interstitial H near the SiO2/4H-SiC interfaces on both polar faces (model 3) (0.1 Å into the amorphous SiO2 from interface 2, the C face, (000-1), of 4H-SiC against SiO2, bonded to 1 C at charge +1, bonded to 1 Si at charge -1) was studied in HSE (remark: one site in one model; a metastable level; its depth differs with its charge; this method missed its lab check), where its (0/-1) charge transition level above the VBM of 4H-SiC equals 1.52 eV, its energy of the 4H-SiC CBM above the 0/-1 transition level equals 1.61 eV, its Fermi level above the amorphous SiO2 VBM at which charge states 0 and -1 have equal formation energy equals 4.16 eV and its separation between the amorphous SiO2 conduction-band edge and the 0/-1 trap level, E_C − E_t equals 3.32 eV.